Simulation summary

r2SCAN meta-GGA run on orthorhombic barium metaniobate in C222_1, orthorhombic finished: electron density of states mass = 5.4 m_e, effective density of conduction states at 300 K = 3.2e+20 per cm³, distance to the next conduction band = 0.00 eV, hole mass = 6.2 m_e, hole density of states mass = 7.5 m_e, effective density of valence states at 300 K = 5.2e+20 per cm³
r²SCAN+rVV10 run on C10H22PPt in P-1 finished: electron density of states mass = 7.4 m_e, effective density of conduction states at 300 K = 5.1e+20 per cm³, distance to the next conduction band = 0.54 eV, hole mass = 45 m_e, hole density of states mass = 18 m_e, effective density of valence states at 300 K = 1.9e+21 per cm³
r²SCAN+U+rVV10 run on Mn2CuCsCl8 in P-3, trigonal finished: electron density of states mass = 4.8 m_e, effective density of conduction states at 300 K = 2.6e+20 per cm³, distance to the next conduction band of its spin = 0.02 eV, distance to the conduction bottom of the other spin = 3.87 eV, hole mass = 3.1 m_e, hole density of states mass = 3.1 m_e
r²SCAN+rVV10 run on ErPbTlCl6 in P-31c, trigonal finished: electron density of states mass = 1.5 m_e, effective density of conduction states at 300 K = 4.4e+19 per cm³, distance to the next conduction band = 0.00 eV, hole mass = 1.4 m_e, hole density of states mass = 1.4 m_e, effective density of valence states at 300 K = 4.1e+19 per cm³
r2SCAN meta-GGA run on NaHgSO4F in C2/c, monoclinic finished: electron density of states mass = 0.68 m_e, effective density of conduction states at 300 K = 1.4e+19 per cm³, distance to the next conduction band = 1.80 eV, hole mass = 3.4 m_e, hole density of states mass = 6.5 m_e, effective density of valence states at 300 K = 4.2e+20 per cm³
r2SCAN meta-GGA run on double perovskite AlSr2SbO6 finished: electron density of states mass = 0.33 m_e, effective density of conduction states at 300 K = 4.8e+18 per cm³, distance to the next conduction band = 2.90 eV, hole mass = 1.7 m_e, hole density of states mass = 4.9 m_e, effective density of valence states at 300 K = 2.7e+20 per cm³
r²SCAN+rVV10 run on In2TbTlCl6 in R3, rhombohedral finished: electron density of states mass = 3.8 m_e, effective density of conduction states at 300 K = 1.8e+20 per cm³, distance to the next conduction band = 0.44 eV, hole mass = 2.9 m_e, hole density of states mass = 2.7 m_e, effective density of valence states at 300 K = 1.1e+20 per cm³
r²SCAN+rVV10 run on MoW2Te4Se2 in P3m1, trigonal finished: electron density of states mass = 1.1 m_e, effective density of conduction states at 300 K = 3e+19 per cm³, distance to the next conduction band = 0.70 eV, hole mass = 0.83 m_e, hole density of states mass = 1.5 m_e, effective density of valence states at 300 K = 4.7e+19 per cm³
r2SCAN meta-GGA run on Sr10Mg5W2Mo3O30 in C2/m finished: electron density of states mass = 1.7 m_e, effective density of conduction states at 300 K = 5.6e+19 per cm³, distance to the next conduction band = 0.05 eV, hole mass = 2.3 m_e, hole density of states mass = 7.5 m_e, effective density of valence states at 300 K = 5.2e+20 per cm³
r²SCAN+rVV10 run on C7H5MgNO5 in P2_1/c, monoclinic finished: electron density of states mass = 8.8 m_e, effective density of conduction states at 300 K = 6.6e+20 per cm³, distance to the next conduction band = 0.00 eV, hole mass = 5.1 m_e, hole density of states mass = 6.5 m_e, effective density of valence states at 300 K = 4.1e+20 per cm³
r²SCAN+rVV10 run on GdTlSiSe4 in P2_1, monoclinic finished: electron density of states mass = 3.4 m_e, effective density of conduction states at 300 K = 1.6e+20 per cm³, distance to the next conduction band of its spin = 0.03 eV, hole mass = 0.91 m_e, hole density of states mass = 1.6 m_e, effective density of valence states at 300 K = 5.2e+19 per cm³
r²SCAN+U run on GaInMnF6 in P312, trigonal finished: electron density of states mass = 0.33 m_e, effective density of conduction states at 300 K = 4.7e+18 per cm³, distance to the next conduction band of its spin = 2.14 eV, distance to the conduction bottom of the other spin = 0.25 eV, hole mass = 1.9 m_e, hole density of states mass = 1.8 m_e
r²SCAN+rVV10 run on Pb4O2SBr2 in C2/m, monoclinic finished: electron density of states mass = 0.30 m_e, effective density of conduction states at 300 K = 4.2e+18 per cm³, distance to the next conduction band = 1.14 eV, hole mass = 1.2 m_e, hole density of states mass = 2.4 m_e, effective density of valence states at 300 K = 9.4e+19 per cm³
r2SCAN meta-GGA run on KTlSiF6 in P312 finished: electron density of states mass = 0.87 m_e, effective density of conduction states at 300 K = 2e+19 per cm³, distance to the next conduction band = 1.31 eV, hole mass = 1.9 m_e, hole density of states mass = 1.9 m_e, effective density of valence states at 300 K = 6.7e+19 per cm³
r²SCAN+U run on monoclinic sodium hexafluorovanadate(III) finished: electron density of states mass = 34 m_e, effective density of conduction states at 300 K = 5.1e+21 per cm³, distance to the next conduction band of its spin = 0.00 eV, distance to the conduction bottom of the other spin = 1.23 eV, hole density of states mass = 24 m_e, effective density of valence states at 300 K = 2.9e+21 per cm³
r²SCAN+rVV10 run on ZrLa2Se5 in Pnma, orthorhombic finished: electron density of states mass = 0.81 m_e, effective density of conduction states at 300 K = 1.8e+19 per cm³, distance to the next conduction band = 0.25 eV, hole mass = 0.52 m_e, hole density of states mass = 0.52 m_e, effective density of valence states at 300 K = 9.5e+18 per cm³
r2SCAN meta-GGA run on CaAg2(SeO3)2 in C2/m finished: electron density of states mass = 0.80 m_e, effective density of conduction states at 300 K = 1.8e+19 per cm³, distance to the next conduction band = 2.26 eV, hole mass = 2.1 m_e, hole density of states mass = 3.1 m_e, effective density of valence states at 300 K = 1.4e+20 per cm³
r²SCAN+rVV10 run on AlBaSbS4 in P2_1/m, monoclinic finished: electron density of states mass = 3.6 m_e, effective density of conduction states at 300 K = 1.7e+20 per cm³, distance to the next conduction band = 0.23 eV, hole mass = 2.0 m_e, hole density of states mass = 5.1 m_e, effective density of valence states at 300 K = 2.9e+20 per cm³
r²SCAN+rVV10 run on WZ indium arsenide finished: electron density of states mass = 0.019 m_e, effective density of conduction states at 300 K = 6.7e+16 per cm³, distance to the next conduction band = 0.76 eV, hole mass = 0.64 m_e, hole density of states mass = 0.98 m_e, effective density of valence states at 300 K = 2.4e+19 per cm³ [experiment: InAs (F-43m): hole mass = 0.41 m_e (298 K)]
r²SCAN+rVV10 run on C13H12BrN3O4 in Cc finished: electron density of states mass = 18 m_e, effective density of conduction states at 300 K = 2e+21 per cm³, distance to the next conduction band = 0.00 eV, hole mass = 13 m_e, hole density of states mass = 11 m_e, effective density of valence states at 300 K = 9.8e+20 per cm³
r2SCAN meta-GGA run on ZnGdAsO in P4/nmm, tetragonal finished: electron density of states mass = 0.40 m_e, effective density of conduction states at 300 K = 6.3e+18 per cm³, distance to the next conduction band of its spin = 0.19 eV, hole mass = 0.41 m_e, hole density of states mass = 2.3 m_e, effective density of valence states at 300 K = 8.5e+19 per cm³
r2SCAN meta-GGA run on potassium molybdate (K2MoO4) in C2/m, monoclinic finished: electron density of states mass = 4.6 m_e, effective density of conduction states at 300 K = 2.4e+20 per cm³, distance to the next conduction band = 0.09 eV, hole mass = 4.1 m_e, hole density of states mass = 3.7 m_e, effective density of valence states at 300 K = 1.8e+20 per cm³
r2SCAN meta-GGA run on CmBO3 in Pnma, orthorhombic finished: electron density of states mass = 12 m_e, effective density of conduction states at 300 K = 1e+21 per cm³, distance to the next conduction band of its spin = 0.00 eV, hole mass = 1.3 m_e, hole density of states mass = 1.9 m_e, effective density of valence states at 300 K = 6.5e+19 per cm³
r2SCAN meta-GGA run on U3PtK2O12 in R-3m, rhombohedral finished: electron density of states mass = 12 m_e, effective density of conduction states at 300 K = 1e+21 per cm³, distance to the next conduction band = 0.01 eV, hole mass = 1.6 m_e, hole density of states mass = 1.6 m_e, effective density of valence states at 300 K = 4.9e+19 per cm³